At the r²SCAN level, the (110) surface of LaCoSn2 in Cmcm shows an adsorption energy of intact NH₃ (r²SCAN) of -0.84 eV.

At the r²SCAN level, the (011̄5) Y₂Mg₂Si₂Te surface in R3̄m, rhombohedral shows an adsorption energy of intact NH₃ (r²SCAN) of -1.12 eV.

At the r²SCAN level, the (0001) surface of Sr3Yb2As3 in P63/mcm shows an adsorption energy of intact NH₃ (r²SCAN) of -0.92 eV.

According to r²SCAN, the (100) surface of rock-salt LaO in Fm-3m has an adsorption energy of intact NH₃ (r²SCAN) of -0.71 eV.

At the r²SCAN level, the (101̄0) BaSn₃ surface in P6₃/mmc, hexagonal shows an adsorption energy of intact NH₃ (r²SCAN) of -0.55 eV.

At the r²SCAN level, the (111) surface of SrThCu2Ge2N2 in P4mm shows an adsorption energy of intact NH₃ (r²SCAN) of -1.03 eV.

According to r²SCAN, the (111) NbSn₃ surface in P4₂/mnm, tetragonal has an adsorption energy of intact NH₃ (r²SCAN) of -1.20 eV.

According to r²SCAN, the (111) LuMgNi₄ surface in F4̄3m, cubic has an adsorption energy of intact NH₃ (r²SCAN) of -1.10 eV.

At the r²SCAN level, a (101) slab of hafnium monosilicide (HfSi) in Cmcm, orthorhombic shows an adsorption energy of intact NH₃ (r²SCAN) of -1.17 eV.

At the r²SCAN level, the (101̄1) Ga₄Al₁₂GeAs₁₅ surface in R3m, rhombohedral shows an adsorption energy of intact NH₃ (r²SCAN) of -1.63 eV.

According to r²SCAN, the (100) Ba₅Sn₃O surface in I4/mcm, tetragonal has an adsorption energy of intact NH₃ (r²SCAN) of -0.73 eV.

At the r²SCAN level, the (01-11) surface of BaSr2As2 in P-3m1 shows an adsorption energy of intact NH₃ (r²SCAN) of -0.70 eV.

At the r²SCAN level, the (1̄21) La₅NSe₄ surface in P1̄, triclinic shows an adsorption energy of intact NH₃ (r²SCAN) of -0.78 eV.

At the r²SCAN level, the (121) Ba₃PbO surface in Imma, orthorhombic shows an adsorption energy of intact NH₃ (r²SCAN) of -0.51 eV.

According to r²SCAN, the (110) Sr₂HgGa surface in Fm3̄m, cubic has an adsorption energy of intact NH₃ (r²SCAN) of -0.70 eV.

At the r²SCAN level, the (102) surface of Ca2HgGa in Pmc21 shows an adsorption energy of intact NH₃ (r²SCAN) of -0.84 eV.

According to r²SCAN, the (110) surface of TiMnFe2Ni4Sb4 in P-42m has an adsorption energy of intact NH₃ (r²SCAN) of -1.33 eV.

According to r²SCAN, the (101) surface of LaNiSn in Pnma has an adsorption energy of intact NH₃ (r²SCAN) of -0.78 eV.

At the r²SCAN level, the (112) EuMn₂AsN surface in Cmcm, orthorhombic shows an adsorption energy of intact NH₃ (r²SCAN) of -0.58 eV.

According to r²SCAN, the (221) Nd₃TaN₄ surface in C2/c, monoclinic has an adsorption energy of intact NH₃ (r²SCAN) of -0.73 eV.

At the r²SCAN level, the (001) HfCu₆Zn₂Ga₄ surface in Immm, orthorhombic shows an adsorption energy of intact NH₃ (r²SCAN) of -1.34 eV.

According to r²SCAN, the (101̄10) Hf₃Ta₂C₅ surface in R3̄m, rhombohedral has an adsorption energy of intact NH₃ (r²SCAN) of -0.99 eV.

At the r²SCAN level, the (112̄0) SrCaLaIn₅As₆ surface in P3m1, trigonal shows an adsorption energy of intact NH₃ (r²SCAN) of -1.09 eV.

According to r²SCAN, the (001) surface of Ti4TaC5 in I4/m has an adsorption energy of intact NH₃ (r²SCAN) of -0.89 eV.